DFT results

1. rutile TiO₂, H interstitial, charge 0, spin 1/2, about C1 symmetry, nucleus: Ti with 6 O at 1.97 to 2.12 Å, with the most spin: DD-PBE0 on HSE06 geometries spin density integrated over the atom's Voronoi cell 0.616 electrons
2. O interstitial in 1:3:2 (In:Ga:Zn) amorphous In-Ga-Zn oxide, site forming a peroxide in charge state 0, one O bonded to Ga (1.87 Å) and Zn (2.03 Å), the other to Zn (2.13 Å) and In (2.20 Å): r²SCAN (remark: a learned potential made the glass; not checked against measurements, and a related check on crystals missed; a single hole may be bound too weakly; one site in one model; includes a lasting rearrangement of the glass) correlation energy U -0.51 eV
3. amorphous In-Ga-Zn oxide (In:Ga:Zn = 10:1:1), O atom (bonded to 4 In; 3.05 Å from the defect) at an O vacancy (charge +2; the missing O was bonded to 3 In; nearest metals In at 2.3 Å, In at 2.5 Å, In at 3.0 Å, In at 3.2 Å and In at 3.5 Å): r²SCAN (remark: such values missed their lab check; a learned potential made the glass) ¹⁷O quadrupole coupling C_Q (eQV_zz/h) -1.29 MHz, EFG asymmetry parameter η 0.55
4. organosilicate glass (SiCOH) with CH3/Si = 1/3 (Si₃₀C₁₀O₅₅H₃₀ model), one CO molecule: transition-state theory on PBE0-D3(BJ) on r²SCAN+rVV10 geometries (remark: not checked against measurements; the glass is a bond-switching model; uncertain by an order of magnitude or more; a real film may be far more permeable; in some cells the gas only turns or shifts at the saddle, or the top is approximate, as no saddle converged, or a lower path may be missing) log₁₀[P/(mol m⁻¹ s⁻¹ Pa⁻¹)] for the dilute gas at 25 °C, 5-cell median -23.3, log₁₀[P/(mol m⁻¹ s⁻¹ Pa⁻¹)] for the dilute gas at 200 °C, 5-cell median -20.1, log₁₀[P/(mol m⁻¹ s⁻¹ Pa⁻¹)] for the dilute gas at 400 °C, 5-cell median -18.4
5. amorphous In-Ga-Zn oxide (In:Ga:Zn = 1:1:2), In atom (with a share of the trapped electrons; neighbours O at 2.13, 2.15, 2.19 and 2.31 Å; nearest metal Zn at 2.72 Å; 4.12 Å from the defect) at interstitial H (charge -1; as a hydroxyl; nearest metals Zn at 2.5 Å, In at 2.6 Å, Zn at 2.6 Å, Zn at 2.9 Å and Zn at 3.0 Å): r²SCAN (remark: a learned potential made the glass; it may ionize in a larger cell; metals trap two of the electrons, and in HSE06 such forms are almost never as stable as charge +1; includes a lasting rearrangement of the glass) defect-induced increase in the s-electron population of the atom's sphere 0.15
6. bare, unpassivated (001) surface of the monoclinic polymorph of HfO₂, surface Hf atom (bonded to 6 O; 0.9 Å below the adsorbate-free surface's top heavy atom) beside reacted SiH4 (split into SiH3 (on Hf and O) and H (on Hf)), surface coverage 0.95 nm⁻²: r²SCAN+rVV10 (remark: the surface is metastable, as it has a lower form; other products may be lower) distance from Hf to its nearest bonded O neighbour 2.03 Å, maximum bond distance r_max(Hf–O) 2.31 Å
7. reaction Ti(N(CH3)2)* + H* → Ti* + HN(CH3)2* on Si-terminated C49-TiSi2(021) (axes a < c < b): RPBE//rev-vdW-DF2 ΔE‡ from the separately adsorbed reactants 2.28 eV
8. the Rh adatom on Rh/Si-terminated MnP-type RhSi(101), top atoms shifted to the lowest form found in the cut's own cell: r²SCAN (remark: not checked against measurements; uses lower magnetic states in which it wasn't relaxed) 300 °C effective formation energy referred to the bulk crystal at stoichiometry 1.19 eV
9. hydrogen-terminated Si(001)-2×1 surface with SB steps in the non-rebonded configuration, reaction Ge2H6(g) + H* → GeH3* + GeH4(g) (exchange with a surface group; the molecule's Ge atom gives one of its own H atoms to the leaving group, and takes the surface's) at a surface Si atom at a step's edge, 4.73 nm² supercell: rev-vdW-DF2//r²SCAN+rVV10 (remark: not checked against measurements) activation barrier relative to the adsorbed state 1.37 eV, transition-state energy relative to the separated reactants 1.05 eV, reverse activation barrier measured from the adsorbed final state 1.25 eV, overall activation energy, largest rise from any state to a later one, with desorption included 1.40 eV
10. (001)-oriented SrRuO₃/P4mm-PbTiO₃/SrRuO₃ heterostructure with RuO₂-terminated electrodes under short-circuit boundary conditions, 17 cation planes thick, ending in PbO, cubic perovskite SrRuO3 strained to fit the film, abrupt single-domain model, with Ba in place of all the outermost cations at its top interface, polarized toward the top interface, planes counted from the interface that the polarization points away from: r²SCAN+rVV10 (remark: not checked against measurements) avg. cation Bader charge, cation plane no. 1 1.45 e, avg. cation Bader charge, cation plane no. 2 2.31 e, avg. cation Bader charge, cation plane no. 3 1.44 e, avg. cation Bader charge, cation plane no. 4 2.32 e, avg. cation Bader charge, cation plane no. 5 1.44 e, avg. cation Bader charge, cation plane no. 6 2.32 e
11. bare RuAl(110) surface, C atom (in C4H4S; bonded to H and 2 C, and to Al and Ru of the surface) of reacted thiophene (rearranged), surface coverage 1.00 nm⁻²: PBEsol ΔSCF on r²SCAN+rVV10 geometries (remark: its lab check passed, but had no case like this; other products may be lower) binding energy of the C 1s photoemission line (zero at the Fermi level, calibrated using one measured line) 284.67 eV
12. HfSi (No. 62), (201) slab, outer planes as cut: Si/Si/HfSi/Hf at depths of 0.0/0.3/0.9/1.5 Å, axes: 6.9 × 3.8 × 5.2 Å: optB88-vdW//rev-vdW-DF2 (remark: not checked against measurements) work function φ 4.76 eV
13. rhombohedral YOF (R-3m), interstitial Ti: DD-RSH-CAM (remark: a lower state may be missing; this method missed its lab check on levels) PL FWHM (300 K, electron capture, initial charge +3) 0.76 eV
14. F⁻-assisted Si–O hydrolysis step in the aqueous etching of SiO₂ (modeled by the Si(OH)₂F-OSi(OH)₃ cluster), microsolvated by 3 extra waters, 1 mol/L etchant, associative route: LC-ωPBE-D3(BJ)/SMD//B3LYP-D4 (remark: this method missed its lab check) ΔG_RC relative to isolated reactants (T = 25 °C) -8.8 kJ mol⁻¹, free energy of intermediate 1 (adduct) at 25 °C with respect to the separated reactants 20.2 kJ mol⁻¹, Gibbs free energy of the second transition state (H transfer) relative to the separated reactants at 25 °C 29.8 kJ mol⁻¹, relative free energy at 25 °C of the adduct formed as the second intermediate, with the sum of the isolated reactants set to zero 26.5 kJ mol⁻¹, relative Gibbs energy of TS3 (Si-O scission and H transfer, 25 °C, separated reactants = 0) 50.7 kJ mol⁻¹, Gibbs energy ΔG of the post-reactive complex relative to the reactants at infinite separation (25 °C) 11.4 kJ mol⁻¹
15. MoO((CH₃)₃CN)(ads) on Mo(111): optB88-vdW//rev-vdW-DF2 (remark: the same calculation in rev-vdW-DF2 missed its lab check) energy of formation from Mo(s), CH₄(g), NH₃(g), H₂O(g) and H₂(g) -0.79 eV
16. baddeleyite (ZrO₂), Zr-site vacancy, total magnetization (μB): 0 for q = 0, 1 for q = -1: HSE06 (remark: a lower electronic state was found; one vibration describes it poorly; the host also self-traps holes; such barriers missed their lab check, and real ones can be far lower) E_b,p (classical, CC diagram, q = -1 before capture) 0.06 eV
17. Sc₂RuIn (No. 123): PBEsol (remark: not checked against measurements) (ħω_p,a)² 14.1 eV², squared Drude plasma frequency (ħω_p)² along c 27.2 eV²
18. zinc-blende GaSb (No. 216), O interstitial, ground-state configuration along the migration path: HSE06 (remark: not checked against measurements) lowest eigenvalue of the elastic dipole tensor in charge state 0 (positive for lattice expansion) 2.4 eV, median of the three elastic dipole tensor eigenvalues for the defect with charge 0 (positive when the crystal tends to expand) 2.5 eV, maximum eigenvalue of the elastic dipole tensor P_ij for q = 0 (positive = expansive) 10.2 eV
19. transition state of the gas-phase oxidative addition Rh(acac)(CO) + N2H4 → Rh(acac)(NH2)2(CO), singlet path; acac: acetylacetonate: ωB97X-D3(BJ) (remark: spin-contaminated) imag. freq. (abs. value) 1070 cm-1, net charge of the first reactant fragment from Hirshfeld population analysis -0.01 e, magnitude of the net spin population on the first reactant's atoms 0.42
20. bare Ru(0001) surface, 1-hexyne adsorbed, surface cell area 1.01 nm²: rev-vdW-DF2//r²SCAN+rVV10 (remark: this method missed its lab check on desorption) molecular E_ads, negative for exothermic adsorption -3.35 eV
21. InGaZnO₄ quenched into the amorphous state at 270 K ps⁻¹, In atom (bonded to 6 O; 2.80 Å from the defect) at interstitial H (charge -1; as H on metal; nearest metals Ga at 1.7 Å, Ga at 1.8 Å, Ga at 2.5 Å, In at 2.8 Å and Ga at 3.2 Å): r²SCAN (remark: such values missed their lab check, which had only other elements; a learned potential made the glass; usually not the lowest form at this charge; includes a lasting rearrangement of the glass) nuclear quadrupole interaction constant C_Q(¹¹⁵In) 173 MHz, EFG asymmetry parameter η 0.47
22. non-crystalline In-Ga oxide of metal composition In:Ga = 1:2, Ga atom (bonded to 4 O at 1.81 to 1.86 Å), melt-quench model no. 2, without defects: HSE06 on r²SCAN geometries (remark: such values missed their lab check; a learned potential made the glass) nuclear quadrupole coupling constant C_Q of ⁷¹Ga 11.9 MHz
23. the gas-phase dissociative ionization e⁻ + SiF2(OH) → SiF(OH) + F⁺ + 2 e⁻: r²SCAN-D4//ωB97X-D3(BJ) (remark: not checked against measurements) minimum energy thermochemically required for the reaction at 0 K 22.32 eV
24. amorphous SiO2 with 4.1 OH per nm², reaction O-SiH3* + H2O → O-SiH2(OH)* + H2 (co-reactant's ligand exchange; following O-H* + SiH3(NiPr2) → O-SiH3* + HNiPr2; the grafted Si is bonded to one O of the surface), 1.45 nm² cell: transition-state theory on ωB97M-V//r²SCAN+rVV10 with a CCSD(T) cluster correction (remark: r2SCAN+rVV10 missed its lab check on barriers; one patch of a glass that a learned potential made) log10 of the rate constant in s⁻¹ from the adsorbed state at 300 °C -1.8, log10 of the rate constant in s⁻¹ from the adsorbed state at 400 °C -0.1